{"compound": "tetragonal Ti5Se4", "space_group": "I4/m", "method": "SG4", "density of states within about 0.4 eV of the Fermi level [states/eV per atom]": 0.734}
{"compound": "alpha-WP2", "method": "r2SCAN+SOC", "density of states within about 0.4 eV of the Fermi level [states/eV per atom]": 0.299}
{"compound": "hexagonal ScS", "space_group": "P63/mmc", "method": "GGA-PBEsol", "density of states within about 0.4 eV of the Fermi level [states/eV per atom]": 0.596}
{"compound": "TaMoCN", "space_group": "P-3m1", "method": "r2SCAN-L", "density of states within about 0.4 eV of the Fermi level [states/eV per atom]": 0.301}
{"compound": "tetragonal CaMg4Pd2", "space_group": "P42/mnm", "system": "substitutional Sn impurity at the Mg site (Sn_Mg), 1-in-16 replacement", "method": "GGA-PBEsol", "density of states within about 0.4 eV of the Fermi level [states/eV per atom]": 0.409}
{"compound": "tetragonal Pd5AuAs", "space_group": "P4/mmm", "system": "neutral Pd vacancy (V_Pd) (11-fold site), supercell size: 28 atoms", "method": "HSE", "density of states within about 0.4 eV of the Fermi level [states/eV per atom]": 0.366}
{"compound": "Sn4GeSe10", "space_group": "P-3m1", "method": "rVV10", "density of states within about 0.4 eV of the Fermi level [states/eV per atom]": 0.272}
{"compound": "tetragonal LuAu4", "space_group": "I4/m", "method": "HSE", "density of states within about 0.4 eV of the Fermi level [states/eV per atom]": 0.218}
{"compound": "InAl5P3As3", "space_group": "P3m1", "system": "Sn substituting for Al (site 4 of 5), 6.67% Sn", "method": "LDA", "density of states within about 0.4 eV of the Fermi level [states/eV per atom]": 0.270}
{"compound": "face-centered cubic Zr", "system": "substitutional Hf (Hf_Zr), 1-in-27 replacement", "method": "rMS-RPBEl", "density of states within about 0.4 eV of the Fermi level [states/eV per atom]": 1.455}
{"compound": "hexagonal ZrTiCSe", "space_group": "P-6m2", "method": "HSE12s", "density of states within about 0.4 eV of the Fermi level [states/eV per atom]": 0.230}
{"compound": "trigonal AuCuIn2Sn4", "space_group": "P3m1", "system": "neutral Cu on the Sn site (Cu_Sn) (next to 3 Au and 3 In), supercell size: 32 atoms", "method": "r2SCAN+SOC", "density of states within about 0.4 eV of the Fermi level [states/eV per atom]": 0.447}
{"compound": "ScAsTe", "space_group": "P4/nmm", "system": "Si substituting for As, 1 in 8", "method": "r2SCAN+SOC", "density of states within about 0.4 eV of the Fermi level [states/eV per atom]": 0.301}
{"compound": "Nb3V3C4", "space_group": "Amm2", "method": "r²SCAN", "density of states within about 0.4 eV of the Fermi level [states/eV per atom]": 0.491, "shear modulus (Hill average) [GPa]": 131.0, "Young's modulus (Hill average) [GPa]": 337.7, "energy of mixing from Nb3C2 and V3C2 in the P4/mbm structure [meV/atom]": 151.9, "Poisson's ratio (Hill average)": 0.289, "longitudinal speed of sound in a polycrystal [km/s]": 7.749}
{"compound": "cubic Rh7Ga", "space_group": "Fm-3m", "system": "substitutional In impurity at the Ga site (In_Ga), 1-in-4 replacement", "method": "HSE", "density of states within about 0.4 eV of the Fermi level [states/eV per atom]": 0.654}
{"compound": "Y5HfN6", "space_group": "C2/m", "system": "neutral Y vacancy (site 3 of 3), 36-atom cell", "method": "HSE", "density of states within about 0.4 eV of the Fermi level [states/eV per atom]": 0.002}
{"compound": "rhombohedral PdAu12In6", "space_group": "R-3", "method": "HSE", "density of states within about 0.4 eV of the Fermi level [states/eV per atom]": 0.242}
{"compound": "hexagonal Pt2Sn3", "space_group": "P63/mmc", "system": "substitutional Sc impurity at the Pt site (Sc_Pt), with 25% scandium", "method": "vdW-DF3-opt1", "density of states within about 0.4 eV of the Fermi level [states/eV per atom]": 0.412}
{"compound": "tetragonal Ru3IrNiAl5", "space_group": "P4mm", "system": "substitutional Cu impurity at the Ni site (Cu_Ni), 1-in-4 replacement", "method": "r2SCAN-L", "density of states within about 0.4 eV of the Fermi level [states/eV per atom]": 0.464}
{"compound": "hexagonal Zr4AuN3", "space_group": "P63/mmc", "system": "substitutional F impurity at the N site (F_N) (site 2 of 2), 1-in-18 replacement", "method": "GGA-PBEsol", "density of states within about 0.4 eV of the Fermi level [states/eV per atom]": 0.428}
{"compound": "orthorhombic Ca3Pt2Rh2Ge4", "space_group": "Immm", "method": "r²SCAN", "density of states within about 0.4 eV of the Fermi level [states/eV per atom]": 0.376}
{"compound": "Ca2Pt6Si3", "space_group": "P31m", "system": "As substituting for Si, 1 in 9", "method": "WC", "density of states within about 0.4 eV of the Fermi level [states/eV per atom]": 0.401}
{"compound": "tetragonal Hf2ZrNi", "space_group": "P4/mmm", "system": "substitutional Ta impurity at the Hf site (Ta_Hf), 1-in-16 replacement", "method": "optB88-vdW", "density of states within about 0.4 eV of the Fermi level [states/eV per atom]": 0.939}
{"compound": "tetragonal ZrCoSi", "space_group": "P4/nmm", "method": "LDA", "density of states within about 0.4 eV of the Fermi level [states/eV per atom]": 0.735}
{"compound": "CaCo6As4", "space_group": "P-6m2", "system": "Fe substituting for Co (11-fold site), 1 in 18", "method": "mBEEF", "density of states within about 0.4 eV of the Fermi level [states/eV per atom]": 0.444, "spin polarisation near the Fermi level [%]": 4.75, "net spin moment of the cell [μB]": 18.41, "largest spin moment on one atom [μB]": 2.615}
{"compound": "Y4ZrSi3", "space_group": "P-31m", "system": "V substituting for Zr, 1 in 4", "method": "GGA-PBEsol", "density of states within about 0.4 eV of the Fermi level [states/eV per atom]": 0.749, "spin polarisation near the Fermi level [%]": -3.89, "net spin moment of the cell [μB]": 1.227, "largest spin moment on one atom [μB]": 1.239}
{"compound": "CoIrSi4", "space_group": "P4/mmm", "method": "LAK", "density of states within about 0.4 eV of the Fermi level [states/eV per atom]": 0.275}
{"compound": "Hf3Zr4CN6", "space_group": "P1", "system": "neutral Zr vacancy (site 2 of 4), 28-atom cell", "method": "r²SCAN", "density of states within about 0.4 eV of the Fermi level [states/eV per atom]": 0.248}
{"compound": "orthorhombic La3Ag2NiGa2Sn", "space_group": "Amm2", "method": "HSE", "density of states within about 0.4 eV of the Fermi level [states/eV per atom]": 0.512}
{"compound": "CrB-type NbB", "system": "substitutional O impurity at the B site (O_B), 1-in-14 replacement", "method": "r²SCAN", "density of states within about 0.4 eV of the Fermi level [states/eV per atom]": 0.294}
{"compound": "triclinic Zr4N3", "space_group": "P-1", "system": "substitutional P impurity at the N site (P_N) (site 1 of 2), 1-in-12 replacement", "method": "r2SCAN+D3(BJ)-ATM", "density of states within about 0.4 eV of the Fermi level [states/eV per atom]": 0.373}
{"compound": "tetragonal Ca2ZnGa3Al4", "space_group": "P-4m2", "system": "neutral Al on the Ga site (Al_Ga) (4-fold site), supercell size: 30 atoms", "method": "vdW-DF2", "density of states within about 0.4 eV of the Fermi level [states/eV per atom]": 0.261}